Simulation summary

[HSE06 with spin–orbit coupling] orthorhombic phosphorus(V) oxide [#43], conduction electrons: thermoelectric power at 300 K and a carrier density of 1e+18 cm⁻³ = -414 μV/K, thermoelectric power at 300 K and a carrier density of 1e+19 cm⁻³ = -222 μV/K, thermoelectric power at 300 K and a carrier density of 1e+20 cm⁻³ = -73 μV/K
[r2SCAN with spin–orbit coupling] hexagonal Na2CdSn [#194], hole carriers (remark: The undoped crystal's own electrons and holes change the coefficient by 10 μV/K or more up to 10²⁰ per cm³ at 300 K, up to 10²⁰ at 600 K and up to 10²⁰ at 900 K, and the second set's often at heavier doping and lower temperature too. Those values, of which some even have their sign reversed, hang on the overlap, and on giving electrons and holes the same relaxation time. r2SCAN can close a real gap. HSE06 gives these bands no gap): thermoelectric power at 300 K and a carrier density of 1e+18 cm⁻³ = -4 μV/K, thermoelectric power at 300 K and a carrier density of 1e+19 cm⁻³ = -3 μV/K, thermoelectric power at 300 K and a carrier density of 1e+20 cm⁻³ = 9 μV/K, thermoelectric power at 300 K and a carrier density of 1e+21 cm⁻³ = 28 μV/K
[HSE06 with spin–orbit coupling] tetragonal tantalum mononitride [#109], conduction electrons: thermoelectric power at 300 K and a carrier density of 1e+18 cm⁻³ = -520 μV/K, thermoelectric power at 300 K and a carrier density of 1e+19 cm⁻³ = -324 μV/K, thermoelectric power at 300 K and a carrier density of 1e+20 cm⁻³ = -143 μV/K, thermoelectric power at 300 K and a carrier density of 1e+21 cm⁻³ = -58 μV/K
[r2SCAN with spin–orbit coupling] β-Y2Si2O7 [C2/m], holes: thermoelectric power at 300 K and a carrier density of 1e+18 cm⁻³ = 688 μV/K, thermoelectric power at 300 K and a carrier density of 1e+19 cm⁻³ = 490 μV/K, thermoelectric power at 300 K and a carrier density of 1e+20 cm⁻³ = 297 μV/K, thermoelectric power at 300 K and a carrier density of 1e+21 cm⁻³ = 132 μV/K
[r2SCAN with spin–orbit coupling] cubic Cd4Al6MoO16 [#217], conduction electrons: thermoelectric power at 300 K and a carrier density of 1e+18 cm⁻³ = -409 μV/K, thermoelectric power at 300 K and a carrier density of 1e+19 cm⁻³ = -218 μV/K, thermoelectric power at 300 K and a carrier density of 1e+20 cm⁻³ = -71 μV/K
[HSE06 with spin–orbit coupling] BaAg2GeSe3S [P1], electrons: thermoelectric power at 300 K and a carrier density of 1e+18 cm⁻³ = -418 μV/K, thermoelectric power at 300 K and a carrier density of 1e+19 cm⁻³ = -225 μV/K, thermoelectric power at 300 K and a carrier density of 1e+20 cm⁻³ = -76 μV/K, thermoelectric power at 300 K and a carrier density of 1e+21 cm⁻³ = -33 μV/K
[r2SCAN with spin–orbit coupling] tetragonal ordered Hg0.4Cd0.4Zn0.2Se [#119], conduction electrons (remark: The undoped crystal's own electrons and holes change the coefficient by 10 μV/K or more up to 10¹⁸ per cm³ at 600 K and up to 10¹⁸ at 900 K, and the second set's often at heavier doping and lower temperature too. Those values hang on the gap, and on giving electrons and holes the same relaxation time. r2SCAN usually makes a gap too narrow. HSE06 gives these bands a gap of 0.68 eV): thermoelectric power at 300 K and a carrier density of 1e+18 cm⁻³ = -128 μV/K, thermoelectric power at 300 K and a carrier density of 1e+19 cm⁻³ = -45 μV/K
[r2SCAN with spin–orbit coupling] SrSn3Te4 [P4/mmm], holes (remark: The undoped crystal's own electrons and holes change the coefficient by 10 μV/K or more up to 10¹⁸ per cm³ at 600 K and up to 10¹⁹ at 900 K, and the second set's often at heavier doping and lower temperature too. Those values hang on the gap, and on giving electrons and holes the same relaxation time. r2SCAN usually makes a gap too narrow. HSE06 gives these bands a gap of 0.29 eV): thermoelectric power at 300 K and a carrier density of 1e+18 cm⁻³ = 210 μV/K, thermoelectric power at 300 K and a carrier density of 1e+19 cm⁻³ = 163 μV/K, thermoelectric power at 300 K and a carrier density of 1e+20 cm⁻³ = 70 μV/K
[HSE06 with spin–orbit coupling] LiNb3O8 [Cmcm], holes (remark: The holes are so heavy that they may hop rather than move in bands, which the calculation assumes): thermoelectric power at 300 K and a carrier density of 1e+18 cm⁻³ = 735 μV/K, thermoelectric power at 300 K and a carrier density of 1e+19 cm⁻³ = 537 μV/K, thermoelectric power at 300 K and a carrier density of 1e+20 cm⁻³ = 338 μV/K, thermoelectric power at 300 K and a carrier density of 1e+21 cm⁻³ = 143 μV/K
[HSE06 with spin–orbit coupling] tetragonal beryllium phosphinate [#92], hole carriers: thermoelectric power at 300 K and a carrier density of 1e+18 cm⁻³ = 675 μV/K, thermoelectric power at 300 K and a carrier density of 1e+19 cm⁻³ = 477 μV/K, thermoelectric power at 300 K and a carrier density of 1e+20 cm⁻³ = 280 μV/K, thermoelectric power at 300 K and a carrier density of 1e+21 cm⁻³ = 106 μV/K
[r2SCAN with spin–orbit coupling] LiNbO3-type zinc tin trioxide [#161], conduction electrons: thermoelectric power at 300 K and a carrier density of 1e+18 cm⁻³ = -303 μV/K, thermoelectric power at 300 K and a carrier density of 1e+19 cm⁻³ = -128 μV/K, thermoelectric power at 300 K and a carrier density of 1e+20 cm⁻³ = -33 μV/K
[HSE06 with spin–orbit coupling] orthorhombic K3Y(BO3)2 [#58], hole carriers: thermoelectric power at 300 K and a carrier density of 1e+18 cm⁻³ = 608 μV/K, thermoelectric power at 300 K and a carrier density of 1e+19 cm⁻³ = 410 μV/K, thermoelectric power at 300 K and a carrier density of 1e+20 cm⁻³ = 219 μV/K, thermoelectric power at 300 K and a carrier density of 1e+21 cm⁻³ = 74 μV/K